{"compound": "NaCa2Mg8Rh4", "space_group": "I4/mmm", "system": "(114) surface", "method": "r²SCAN", "surface energy γ [J m⁻²]": 0.93}
{"compound": "Zn22Mg2S23(010) surface", "space_group": "Pm, No. 6", "method": "r²SCAN", "surface energy γ [J m⁻²]": 0.52}
{"compound": "K2W7S16", "space_group": "Pc", "system": "(010) surface", "method": "r2SCAN+rVV10", "remark": "perhaps lowered by a distortion", "surface energy γ [J m⁻²]": 1.31}
{"compound": "SrPbTe2", "space_group": "P-3m1", "system": "(01-13) surface", "method": "r2SCAN+rVV10", "surface energy γ [J m⁻²]": 0.42}